[r2SCAN] CaFe4Pt2 (P42/mnm): energy of formation = -0.31 eV per atom
[HSE06] F1 La4 O23 W6 (P-1): energy of formation = -2.69 eV per atom
[r2SCAN] In1 O4 Sb1 (P2/c): energy of formation = -1.71 eV per atom
[r2SCAN] Al2 Te3 (I-42d): energy of formation = -0.49 eV per atom [lab value: Al2 Te3 (phase not stated): formation enthalpy -78 kcal/mol (298 K, combustion microbomb calorimetry)]